compound & symmetry & system & functional & remark & result \\
\hline
4H-silicon carbide & - & gold atom occupying a carbon lattice site, 4H polytype, hexagonal (h) C site, charge +1, no free-carrier scattering, 1e20 defects/cm³, averaged over directions & PBEsol (partly with r²SCAN force constants) + T-matrix and Boltzmann transport & the same calculation in r2SCAN missed its lab check on dopants that give free carriers; the defect's scattering is probably a little low; from a small supercell, whose images affect the defect strongly & lattice thermal conductivity at 300 K with defect scattering from force-constant changes only 118 W/(m K) \\
Cl on O's site in amorphous In-Ga-Zn oxide (In:Ga:Zn = 1:4:1) & - & at an O site originally bonded to Zn at 1.96 Å, Zn at 1.98 Å, Ga at 2.02 Å, In at 2.17 Å & HISS & a learned potential made the glass; not checked against measurements; one site in one model & transition level ε(+/−) measured down from the CBM -0.22 eV \\
Sn in place of one Co atom 4.1 Å below the Al/Co-terminated CoAl(110) surface & - & - & BEEF-vdW on rescaled rev-vdW-DF2 geometries & the same calculation in rev-vdW-DF2 missed its lab check on pure metals & substitution energy (Sn taken from solid α-Sn, Co returned to ferromagnetic solid Co) 4.04 eV \\
Si(100)-(2×1), with one H on each dimer atom & - & reaction Si-H* + HfCl4 → Si-Cl* + HfHCl3 at a full inhibitor layer of butylphosphonic acid (bound by BuPO3H2 + H* → PC4H10O3* + H2; 5.1 per nm²), less one molecule per cell,, 1.18 nm² cell, gas at 10 Pa & transition-state theory on optB88-vdW//r²SCAN+rVV10 & not checked against measurements; with estimated vibrations & log10 of the net rate per site in s⁻¹ at 150 °C, ignoring competing reactions -11.0; log10 of the net rate per site in s⁻¹ at 250 °C, ignoring competing reactions -8.9; log10 of the net rate per site in s⁻¹ at 350 °C, ignoring competing reactions -7.5 \\
electron-induced dipolar dissociation (DD) of an isolated TiF molecule into Ti⁺ and F⁻ & - & - & PBE0-D3(BJ)//ωB97X-D3(BJ) & not checked against measurements & reaction threshold energy from thermochemistry at 0 K 9.25 eV \\
gas-phase dissociation Ti(NMe2) → Ti + NMe2 & - & - & PBE0-D3(BJ)//ωB97X-D3(BJ) & not checked against measurements; a ground state's spin is unsure & bond strength (BDE, 0 K) 3.10 eV \\
gaseous Si(NH2)2 & - & name: diamidosilicon & ωB97M-V//ωB97X-D3(BJ) & - & positive-ion energy change on relaxing from the neutral's geometry -0.55 eV \\
ZrCl4 adsorbed on amorphous Al2O3 with 7.2 OH per nm² & - & coverage 0.90 per nm², intact & RPA+rSE@PBEsol//r²SCAN+rVV10 & not checked against measurements; one small patch, and a learned potential made the glass; the surface is metastable, as it has a lower form; a bond of the surface opens & adsorbate binding energy E$_b$ (more negative = stronger binding) -2.70 eV \\
bare W(110) & - & (cyclopentadienyl)tris(dimethylamido)hafnium adsorbed on a full inhibitor layer of aniline (bound by aniline → C6H6N* + ½ H2; 2.0 per nm²), 1.48 nm² cell & transition-state theory on optB88-vdW//r²SCAN+rVV10 & not checked against measurements; its electronic state is in doubt; with estimated vibrations & Arrhenius activation energy of molecular desorption at 250 °C 1.11 eV; log10 of the rate constant for non-dissociative desorption in s⁻¹ at 150 °C 5.9; log10 of the rate constant for non-dissociative desorption in s⁻¹ at 250 °C 8.4; log10 of the rate constant for non-dissociative desorption in s⁻¹ at 350 °C 10.1 \\
SiO$_2$ (amorphous, dried, strained and exposed Si sites, 1.4 free OH/nm²) & - & band of the symmetric C-H stretch of CH3 bonded to Si (3 modes per cell) at the reacting site after the step O-H* + SiMe3(NMe2) → O-SiMe3* + HNMe2, 1.5 nm² cell & rev-vdW-DF2 & not checked against measurements; one small patch, and a learned potential made the glass; the product may have lower forms & IR intensity per cell from the dynamic dipole normal to the surface 5.3 km/mol \\
amorphous InGaZnO_x (In/Ga/Zn molar ratio 10/1/1) & - & In atom (bonded to 5 O; 3.47 Å from the defect) (the lower in coupling of 2 such) at interstitial H (charge -1; as a hydroxyl; nearest metals Zn at 2.5 Å, In at 2.6 Å, In at 2.6 Å, In at 3.0 Å and In at 3.3 Å) & LAK on r²SCAN geometries & such values missed their lab check, which had only other elements; a learned potential made the glass; it may ionize in a larger cell; metals trap two of the electrons, and in HSE06 such forms are almost never as stable as charge +1; the sign means little, as η is near 1 & ¹¹⁵In C_Q -239 MHz \\
exchange reaction WCl$_5$(g) + Si$_2$H$_6$(g) → WHCl$_4$(g) + SiH$_3$SiH$_2$Cl(g) & - & - & CCSD(T)//ωB97X-D3(BJ) & not checked against measurements; strong spin-orbit coupling is left out & Δ$_r$H(298 K) 0.0 kJ mol⁻¹ \\
zincblende Ge$_{0.5}$Si$_{0.5}$ & F$\bar{4}$3m & argon interstitial defect, with the pure elements as reservoirs & r²SCAN with HSE06 band edges & a lower state may be missing; not checked against measurements & defect formation energy E^f for a mid-gap Fermi level 5.88 eV; equilibrium charge state for a mid-gap Fermi level 0.00 e \\
the aqueous cleavage of the Ge-O bond of Ge(OH)3-OSi(OH)3 (a cluster model of SiGe's oxide) by H3PO4 & - & 3 further explicit waters, etchant at 1 mol/L, an alternative to the lowest path found, associative path & r²SCAN-D4/SMD//B3LYP-D4 & this method missed its lab check & ΔG‡ at 25 °C (maximum rise in G from the reactants or any prior minimum) 32.3 kJ mol⁻¹ \\
gas-phase reaction MoCl4(thf)2 + NH3 → MoCl3(NH2)(thf)2 + HCl & - & thf: tetrahydrofuran & PBE0-D3(BJ) & not checked against measurements & ΔH$_{rxn}$ at 298 K 32.3 kJ mol⁻¹; ΔS$_{rxn}$ at 298 K and 1 bar 14 J/(mol K) \\
gas-phase DI channel e⁻ + Ge(O)H → 2e⁻ + GeH⁺ + O & - & - & B2GP-PLYP-D3(BJ)//ωB97X-D3(BJ) & not checked against measurements & reaction threshold energy from thermochemistry at 0 K 12.19 eV \\